First-principles data

At the HISS + transition-state theory with r²SCAN prefactors level, interstitial H in amorphous In2O3 (180-atom sample no. 6) (remark: a learned potential made the glass; the activation energy is too high, to judge by measurements; the highest saddle's energy is only estimated) shows a log10 of the defect's diffusivity in cm²/s (charge +1, at 100 °C) of -20.2, a log10 of the defect's diffusivity in cm²/s (charge +1, at 200 °C) of -16.1, a log10 of the defect's diffusivity in cm²/s (charge +1, at 300 °C) of -13.5 and a log10 of the defect's diffusivity in cm²/s (charge +1, at 400 °C) of -11.6. According to DD-PBE0 + transition-state theory with r²SCAN prefactors, H interstitial in amorphous In-Zn-O (In:Zn = 1:3) (sample-averaged value) (remark: a learned potential made the glass; the activation energy is too high, to judge by measurements) has a log10 of the defect's diffusivity in cm²/s (at 100 °C, Fermi level at the conduction band minimum, with trapping at charge -1) of -19.0, a log10 of the defect's diffusivity in cm²/s (at 200 °C, Fermi level at the conduction band minimum, with trapping at charge -1) of -15.2, a log10 of the defect's diffusivity in cm²/s (at 300 °C, Fermi level at the conduction band minimum, with trapping at charge -1) of -12.7 and a log10 of the defect's diffusivity in cm²/s (at 400 °C, Fermi level at the conduction band minimum, with trapping at charge -1) of -11.0. According to HISS + transition-state theory with r²SCAN prefactors, interstitial hydrogen in amorphous Ga$_2$O$_3$ (180-atom supercell, sample 7) (remark: a learned potential made the glass; the activation energy is too high, to judge by measurements) has a log10 of the defect's diffusivity in cm²/s (at 100 °C, Fermi level at the conduction band minimum, with trapping at charge -1) of -32.6, a log10 of the defect's diffusivity in cm²/s (at 200 °C, Fermi level at the conduction band minimum, with trapping at charge -1) of -25.9, a log10 of the defect's diffusivity in cm²/s (at 300 °C, Fermi level at the conduction band minimum, with trapping at charge -1) of -21.5 and a log10 of the defect's diffusivity in cm²/s (at 400 °C, Fermi level at the conduction band minimum, with trapping at charge -1) of -18.4. At the DD-PBE0 + transition-state theory with r²SCAN prefactors level, oxygen vacancy in amorphous InGaZnO$_4$ (cooling rate 270 K/ps) (168-atom supercell, sample 6) (remark: a learned potential made the glass; not checked against measurements) shows a log10 of the defect's diffusivity in cm²/s (at 100 °C, Fermi level at the conduction band minimum, with trapping at charge 0) of -24.6, a log10 of the defect's diffusivity in cm²/s (at 200 °C, Fermi level at the conduction band minimum, with trapping at charge 0) of -19.6, a log10 of the defect's diffusivity in cm²/s (at 300 °C, Fermi level at the conduction band minimum, with trapping at charge 0) of -16.3 and a log10 of the defect's diffusivity in cm²/s (at 400 °C, Fermi level at the conduction band minimum, with trapping at charge 0) of -13.9. According to HSE06 (relaxed in HSE06) + transition-state theory with r²SCAN prefactors, V_O defect in amorphous In-Ga oxide, In/Ga = 1/1 (180-atom supercell, sample 3) (remark: a learned potential made the glass; not checked against measurements; corrected for the glass's own relaxation) has a log10 of the defect's diffusivity in cm²/s (at 100 °C, Fermi level at the conduction band minimum, with trapping at charge 0) of -24.5, a log10 of the defect's diffusivity in cm²/s (at 200 °C, Fermi level at the conduction band minimum, with trapping at charge 0) of -19.7 and a log10 of the defect's diffusivity in cm²/s (at 300 °C, Fermi level at the conduction band minimum, with trapping at charge 0) of -16.5. At the HISS + transition-state theory with r²SCAN prefactors level, interstitial H in amorphous In-Ga-Zn oxide (In:Ga:Zn = 1:3:2) (168-atom sample no. 4) (remark: a learned potential made the glass; the activation energy is too high, to judge by measurements; the highest saddle's energy is only estimated) shows a log10 of the defect's diffusivity in cm²/s (charge +1, at 100 °C) of -18.8, a log10 of the defect's diffusivity in cm²/s (charge +1, at 200 °C) of -15.2, a log10 of the defect's diffusivity in cm²/s (charge +1, at 300 °C) of -12.8 and a log10 of the defect's diffusivity in cm²/s (charge +1, at 400 °C) of -11.1. At the HSE06 + transition-state theory with r²SCAN prefactors level, V_O defect in amorphous Ga-Zn oxide, Ga/Zn = 1/5 (150-atom supercell, sample 6) (remark: a learned potential made the glass; not checked against measurements; corrected for the glass's own relaxation) shows a log10 of the defect's diffusivity in cm²/s (at 100 °C, Fermi level at the conduction band minimum, with trapping at charge 0) of -18.7, a log10 of the defect's diffusivity in cm²/s (at 200 °C, Fermi level at the conduction band minimum, with trapping at charge 0) of -15.1, a log10 of the defect's diffusivity in cm²/s (at 300 °C, Fermi level at the conduction band minimum, with trapping at charge 0) of -12.7 and a log10 of the defect's diffusivity in cm²/s (at 400 °C, Fermi level at the conduction band minimum, with trapping at charge 0) of -11.1. At the r²SCAN + transition-state theory level, hydrogen interstitial (H_i) in a-In-Ga-Zn-O with In:Ga:Zn = 1:1:2 (162-atom supercell, sample 7) (remark: a learned potential made the glass; the activation energy is too high, to judge by measurements; corrected for the glass's own relaxation) shows a log10 of the defect's diffusivity in cm²/s (charge +1, at 100 °C) of -17.7, a log10 of the defect's diffusivity in cm²/s (charge +1, at 200 °C) of -14.1, a log10 of the defect's diffusivity in cm²/s (charge +1, at 300 °C) of -11.8 and a log10 of the defect's diffusivity in cm²/s (charge +1, at 400 °C) of -10.2. At the DD-PBE0 + transition-state theory with r²SCAN prefactors level, V_O defect in amorphous In-Ga-Zn oxide, In/Ga/Zn = 3/2/1 (174-atom supercell, sample 8) (remark: a learned potential made the glass; not checked against measurements) shows a log10 of the defect's diffusivity in cm²/s (charge +2, at 100 °C) of -20.8, a log10 of the defect's diffusivity in cm²/s (charge +2, at 200 °C) of -16.8, a log10 of the defect's diffusivity in cm²/s (charge +2, at 300 °C) of -14.2 and a log10 of the defect's diffusivity in cm²/s (charge +2, at 400 °C) of -12.3. At the HSE06 (relaxed in HSE06) + transition-state theory with r²SCAN prefactors level, hydrogen interstitial (H_i) in a-In-Ga-Zn-O with In:Ga:Zn = 1:3:6 (154-atom supercell, sample 3) (remark: a learned potential made the glass; the activation energy is too high, to judge by measurements) shows a log10 of the defect's diffusivity in cm²/s (at 400 °C, Fermi level at the conduction band minimum, with trapping at charge -1) of -10.5. At the HSE06 (relaxed in HSE06) + transition-state theory with r²SCAN prefactors level, interstitial H in amorphous Ga-Zn oxide (Ga:Zn = 1:2) (156-atom sample no. 2) (remark: a learned potential made the glass; the activation energy is too high, to judge by measurements) shows a log10 of the defect's diffusivity in cm²/s (charge +1, at 100 °C) of -22.1, a log10 of the defect's diffusivity in cm²/s (charge +1, at 200 °C) of -17.8, a log10 of the defect's diffusivity in cm²/s (charge +1, at 300 °C) of -15.1 and a log10 of the defect's diffusivity in cm²/s (charge +1, at 400 °C) of -13.2. At the r²SCAN + transition-state theory level, V_O defect in amorphous In-Ga-Zn oxide, In/Ga/Zn = 2/3/1 (174-atom supercell, sample 1) (remark: a learned potential made the glass; not checked against measurements) shows a log10 of the defect's diffusivity in cm²/s (at 100 °C, Fermi level at the conduction band minimum, with trapping at charge 0) of -23.7, a log10 of the defect's diffusivity in cm²/s (at 200 °C, Fermi level at the conduction band minimum, with trapping at charge 0) of -18.8, a log10 of the defect's diffusivity in cm²/s (at 300 °C, Fermi level at the conduction band minimum, with trapping at charge 0) of -15.7 and a log10 of the defect's diffusivity in cm²/s (at 400 °C, Fermi level at the conduction band minimum, with trapping at charge 0) of -13.5. According to HSE06 + transition-state theory with r²SCAN prefactors, hydrogen interstitial (H_i) in a-In-Ga-Zn-O with In:Ga:Zn = 1:4:1 (174-atom supercell, sample 2) (remark: a learned potential made the glass; the activation energy is too high, to judge by measurements) has a log10 of the defect's diffusivity in cm²/s (at 100 °C, Fermi level at the conduction band minimum, with trapping at charge -1) of -19.7, a log10 of the defect's diffusivity in cm²/s (at 200 °C, Fermi level at the conduction band minimum, with trapping at charge -1) of -15.9, a log10 of the defect's diffusivity in cm²/s (at 300 °C, Fermi level at the conduction band minimum, with trapping at charge -1) of -13.4 and a log10 of the defect's diffusivity in cm²/s (at 400 °C, Fermi level at the conduction band minimum, with trapping at charge -1) of -11.7. At the r²SCAN + transition-state theory level, H interstitial in amorphous Ga-Zn-O (Ga:Zn = 1:1) (sample-averaged value) (remark: a learned potential made the glass; the activation energy is too high, to judge by measurements) shows a log10 of the defect's diffusivity in cm²/s (charge +1, at 100 °C) of -16.7, a log10 of the defect's diffusivity in cm²/s (charge +1, at 200 °C) of -13.5, a log10 of the defect's diffusivity in cm²/s (charge +1, at 300 °C) of -11.4 and a log10 of the defect's diffusivity in cm²/s (charge +1, at 400 °C) of -9.9. At the HISS + transition-state theory with r²SCAN prefactors level, V_O defect in amorphous In-Ga-Zn oxide, In/Ga/Zn = 3/1/1 (168-atom supercell, sample 2) (remark: a learned potential made the glass; not checked against measurements) shows a log10 of the defect's diffusivity in cm²/s (charge +2, at 100 °C) of -23.1, a log10 of the defect's diffusivity in cm²/s (charge +2, at 200 °C) of -18.4, a log10 of the defect's diffusivity in cm²/s (charge +2, at 300 °C) of -15.5 and a log10 of the defect's diffusivity in cm²/s (charge +2, at 400 °C) of -13.4. According to r²SCAN + transition-state theory, H interstitial in amorphous In-Ga-O (In:Ga = 1:5) (180-atom supercell, sample 4) (remark: a learned potential made the glass; the activation energy is too high, to judge by measurements) has a log10 of the defect's diffusivity in cm²/s (charge +1, at 100 °C) of -18.7, a log10 of the defect's diffusivity in cm²/s (charge +1, at 200 °C) of -15.1, a log10 of the defect's diffusivity in cm²/s (charge +1, at 300 °C) of -12.7 and a log10 of the defect's diffusivity in cm²/s (charge +1, at 400 °C) of -11.0.